When single Hf atom on unsupported 1H-phase MoSe2 monolayer with one substitutional O at an upper-face Se site (where it lands from above) is calculated with r2SCAN+rVV10 (remark: this method missed its lab check), the height above the mid-plane of the sheet is 2.15 Å. When single Pb atom on freestanding GaSe monolayer with one Se vacancy in the top Se layer (where it lands from above) is calculated with r2SCAN+rVV10 (remark: this method missed its lab check), the height above the mid-plane of the sheet is 3.30 Å. When single Fe atom on unsupported 1H-phase WSe2 monolayer with one substitutional O at an upper-face Se site (at the transition state for passing through) is calculated with r2SCAN+rVV10, the height above the mid-plane of the sheet is -0.01 Å, the atoms-in-molecules (AIM) charge on Fe is 0.44 e, the atomic moment of iron by Hirshfeld analysis is 1.84 μB, the net magnetic moment (spin) is 2 μB, the distance of closest approach between Fe and O atoms is 2.14 Å and the distance of closest approach between Fe and W atoms is 2.27 Å.